Calculated properties

## HfCrRh₁₄ (P4/mmm)
r2SCAN results
Fermi-level DOS projected onto Hf 5d orbitals (per eV per Hf atom): 0.29
Fermi-level DOS projected onto Cr 3d orbitals (per eV per Cr atom): 0.78
Fermi-level DOS projected onto Rh 4d orbitals (per eV per Rh atom): 1.07

## Sc₅Co₂Rh (I4/mcm)
r2SCAN results
Fermi-level DOS projected onto Sc 3d orbitals (per eV per Sc atom): 0.65
Fermi-level DOS projected onto Co 3d orbitals (per eV per Co atom): 0.55
Fermi-level DOS projected onto Rh 4d orbitals (per eV per Rh atom): 0.15

## HfNbMoIr (F4̄3m)
r2SCAN results
Fermi-level DOS projected onto Hf 5d orbitals (per eV per Hf atom): 0.16
Fermi-level DOS projected onto Nb 4d orbitals (per eV per Nb atom): 0.27
Fermi-level DOS projected onto Mo 4d orbitals (per eV per Mo atom): 0.24
Fermi-level DOS projected onto Ir 5d orbitals (per eV per Ir atom): 0.14

## ordered Mg₀.₆₂₅Zn₀.₃₇₅ (Cmmm)
r2SCAN results
Fermi-level DOS projected onto Zn 3d orbitals (per eV per Zn atom): 0.004

## ordered Mg₀.₅Zn₀.₅Pt (Cmmm)
r2SCAN results
Fermi-level DOS projected onto Pt 5d orbitals (per eV per Pt atom): 0.14
Fermi-level DOS projected onto Zn 3d orbitals (per eV per Zn atom): 0.008

## Ta₃VIr₄ (P2/m)
r2SCAN results
Fermi-level DOS projected onto Ta 5d orbitals (per eV per Ta atom): 0.64
Fermi-level DOS projected onto V 3d orbitals (per eV per V atom): 1.11
Fermi-level DOS projected onto Ir 5d orbitals (per eV per Ir atom): 0.31

## Y₃ZrNi₈ (R3m)
r2SCAN results
Fermi-level DOS projected onto Y 4d orbitals (per eV per Y atom): 0.42
Fermi-level DOS projected onto Zr 4d orbitals (per eV per Zr atom): 0.69
Fermi-level DOS projected onto Ni 3d orbitals (per eV per Ni atom): 0.38

## V6WCr (Cmmm)
r2SCAN results
Fermi-level DOS projected onto V 3d orbitals (per eV per V atom): 1.18
Fermi-level DOS projected onto W 5d orbitals (per eV per W atom): 0.47
Fermi-level DOS projected onto Cr 3d orbitals (per eV per Cr atom): 0.97

## Hf4TaN4 (I4/m)
r2SCAN results
Fermi-level DOS projected onto Hf 5d orbitals (per eV per Hf atom): 0.32
Fermi-level DOS projected onto Ta 5d orbitals (per eV per Ta atom): 0.68
Fermi-level DOS projected onto N 2p orbitals (per eV per N atom): 0.088

## TaNbRhPt (Pmmm)
r2SCAN results
Fermi-level DOS projected onto Ta 5d orbitals (per eV per Ta atom): 0.77
Fermi-level DOS projected onto Nb 4d orbitals (per eV per Nb atom): 0.96
Fermi-level DOS projected onto Rh 4d orbitals (per eV per Rh atom): 0.36
Fermi-level DOS projected onto Pt 5d orbitals (per eV per Pt atom): 0.20

## Y11Rh4Zn9 (Cmmm)
r2SCAN results
Fermi-level DOS projected onto Y 4d orbitals (per eV per Y atom): 0.76
Fermi-level DOS projected onto Rh 4d orbitals (per eV per Rh atom): 0.23
Fermi-level DOS projected onto Zn 3d orbitals (per eV per Zn atom): 0.012

## LaMnNiC2 (I-4m2)
r2SCAN results
Fermi-level DOS projected onto La 5d orbitals (per eV per La atom): 0.55
Fermi-level DOS projected onto La 4f orbitals (per eV per La atom): 0.099
Fermi-level DOS projected onto Mn 3d orbitals (per eV per Mn atom): 0.81
Fermi-level DOS projected onto Ni 3d orbitals (per eV per Ni atom): 0.22
Fermi-level DOS projected onto C 2p orbitals (per eV per C atom): 0.13

## Sc₄NiPt₃ (Pmmm)
r2SCAN results
Fermi-level DOS projected onto Sc 3d orbitals (per eV per Sc atom): 0.51
Fermi-level DOS projected onto Ni 3d orbitals (per eV per Ni atom): 0.64
Fermi-level DOS projected onto Pt 5d orbitals (per eV per Pt atom): 0.24

## ordered ScHf₀.₅Zr₀.₅ (Pmm2)
r2SCAN results
Fermi-level DOS projected onto Sc 3d orbitals (per eV per Sc atom): 1.11
Fermi-level DOS projected onto Hf 5d orbitals (per eV per Hf atom): 0.92
Fermi-level DOS projected onto Zr 4d orbitals (per eV per Zr atom): 0.95

## NiPdAl₂ (P4/mmm)
r2SCAN results
Fermi-level DOS projected onto Ni 3d orbitals (per eV per Ni atom): 0.44
Fermi-level DOS projected onto Pd 4d orbitals (per eV per Pd atom): 0.21
Fermi-level DOS projected onto Al 3p orbitals (per eV per Al atom): 0.26

## Mn2TaAl (Fm-3m)
r2SCAN results
Fermi-level DOS projected onto Mn 3d orbitals (per eV per Mn atom): 0.64
Fermi-level DOS projected onto Ta 5d orbitals (per eV per Ta atom): 0.41
Fermi-level DOS projected onto Al 3p orbitals (per eV per Al atom): 0.23

## Hf₂AlN (R3̄m)
r2SCAN results
Fermi-level DOS projected onto Hf 5d orbitals (per eV per Hf atom): 0.51
Fermi-level DOS projected onto Al 3p orbitals (per eV per Al atom): 0.16
Fermi-level DOS projected onto N 2p orbitals (per eV per N atom): 0.065

## LaIrGa (P6₃/mmc)
r2SCAN results
Fermi-level DOS projected onto La 5d orbitals (per eV per La atom): 0.67
Fermi-level DOS projected onto La 4f orbitals (per eV per La atom): 0.081
Fermi-level DOS projected onto Ir 5d orbitals (per eV per Ir atom): 0.44
Fermi-level DOS projected onto Ga 4s orbitals (per eV per Ga atom): 0.054
Fermi-level DOS projected onto Ga 4p orbitals (per eV per Ga atom): 0.54

## CaAlSn (P6₃/mmc)
r2SCAN results
Fermi-level DOS projected onto Ca 3d orbitals (per eV per Ca atom): 0.13
Fermi-level DOS projected onto Al 3p orbitals (per eV per Al atom): 0.069
Fermi-level DOS projected onto Sn 5s orbitals (per eV per Sn atom): 0.015
Fermi-level DOS projected onto Sn 5p orbitals (per eV per Sn atom): 0.057

## Mg5ZrRh6 (Cmmm)
r2SCAN results
Fermi-level DOS projected onto Zr 4d orbitals (per eV per Zr atom): 0.29
Fermi-level DOS projected onto Rh 4d orbitals (per eV per Rh atom): 0.46

## IrCu₈ (I4/mmm)
r2SCAN results
Fermi-level DOS projected onto Ir 5d orbitals (per eV per Ir atom): 1.04
Fermi-level DOS projected onto Cu 3d orbitals (per eV per Cu atom): 0.15

## La2NbIr4Si3 (P-4m2)
r2SCAN results
Fermi-level DOS projected onto La 5d orbitals (per eV per La atom): 0.81
Fermi-level DOS projected onto La 4f orbitals (per eV per La atom): 0.11
Fermi-level DOS projected onto Nb 4d orbitals (per eV per Nb atom): 1.85
Fermi-level DOS projected onto Ir 5d orbitals (per eV per Ir atom): 0.37
Fermi-level DOS projected onto Si 3p orbitals (per eV per Si atom): 0.30

## Ca₄AuSn₃ (P4/mmm)
r2SCAN results
Fermi-level DOS projected onto Ca 3d orbitals (per eV per Ca atom): 0.27
Fermi-level DOS projected onto Au 5d orbitals (per eV per Au atom): 0.032
Fermi-level DOS projected onto Sn 5s orbitals (per eV per Sn atom): 0.051
Fermi-level DOS projected onto Sn 5p orbitals (per eV per Sn atom): 0.40

## BaSr3Mg4 (P4/mmm)
r2SCAN results
Fermi-level DOS projected onto Ba 5d orbitals (per eV per Ba atom): 1.05
Fermi-level DOS projected onto Sr 4d orbitals (per eV per Sr atom): 1.02

## HfNi₅P₄ (Immm)
r2SCAN results
Fermi-level DOS projected onto Hf 5d orbitals (per eV per Hf atom): 0.46
Fermi-level DOS projected onto Ni 3d orbitals (per eV per Ni atom): 0.55
Fermi-level DOS projected onto P 3p orbitals (per eV per P atom): 0.32

## Mn2Se3S (P-3m1)
r2SCAN+rVV10 results
Fermi-level DOS projected onto Mn 3d orbitals (per eV per Mn atom): 0.18
Fermi-level DOS projected onto Se 4p orbitals (per eV per Se atom): 0.27
Fermi-level DOS projected onto S 3p orbitals (per eV per S atom): 0.22

## Y₄GeN₃ (P6₃/mmc)
r2SCAN results
Fermi-level DOS projected onto Y 4d orbitals (per eV per Y atom): 0.20
Fermi-level DOS projected onto Ge 4s orbitals (per eV per Ge atom): 0.011
Fermi-level DOS projected onto Ge 4p orbitals (per eV per Ge atom): 0.22
Fermi-level DOS projected onto N 2p orbitals (per eV per N atom): 0.013

## Ca3Ir2Al2 (Pbcm)
r2SCAN results
Fermi-level DOS projected onto Ca 3d orbitals (per eV per Ca atom): 0.23
Fermi-level DOS projected onto Ir 5d orbitals (per eV per Ir atom): 0.31
Fermi-level DOS projected onto Al 3p orbitals (per eV per Al atom): 0.59

## Sr₂Pd₆As₃ (P6̄2m)
r2SCAN results
Fermi-level DOS projected onto Sr 4d orbitals (per eV per Sr atom): 0.14
Fermi-level DOS projected onto Pd 4d orbitals (per eV per Pd atom): 0.19
Fermi-level DOS projected onto As 4s orbitals (per eV per As atom): 0.023
Fermi-level DOS projected onto As 4p orbitals (per eV per As atom): 0.24

## GdRuC₂ (Cmcm)
r2SCAN results
Fermi-level DOS projected onto Gd 5d orbitals (per eV per Gd atom): 0.39
Fermi-level DOS projected onto Gd 4f orbitals (per eV per Gd atom): 0.035
Fermi-level DOS projected onto Ru 4d orbitals (per eV per Ru atom): 0.71
Fermi-level DOS projected onto C 2p orbitals (per eV per C atom): 0.26

## Y₃MgCuAu₂In₂ (Amm2)
r2SCAN results
Fermi-level DOS projected onto Y 4d orbitals (per eV per Y atom): 0.85
Fermi-level DOS projected onto Cu 3d orbitals (per eV per Cu atom): 0.059
Fermi-level DOS projected onto Au 5d orbitals (per eV per Au atom): 0.062
Fermi-level DOS projected onto In 5s orbitals (per eV per In atom): 0.037
Fermi-level DOS projected onto In 5p orbitals (per eV per In atom): 0.47

## Y₆Pd₂Al (Immm)
r2SCAN results
Fermi-level DOS projected onto Y 4d orbitals (per eV per Y atom): 0.81
Fermi-level DOS projected onto Pd 4d orbitals (per eV per Pd atom): 0.11
Fermi-level DOS projected onto Al 3p orbitals (per eV per Al atom): 0.26